Simulation summary

Task: estimate the DFT-PBEsol result for Cs2Sn2Br5Cl (space group Pmc2_1) (remark: doubtful: the cell and its end members may not have kept one structure).
Answer: energy of mixing from CsSnBr3 and CsSnCl3 in the Pnma structure 4.411 meV/atom

Q: What does rev-vdW-DF2 give for Cs4Sn4BrCl11 (space group Pm) (remark: doubtful: the cell and its end members may not have kept one structure)?
A: The energy of mixing from CsSnBr3 and CsSnCl3 in the Pnma structure is 0.386 meV/atom.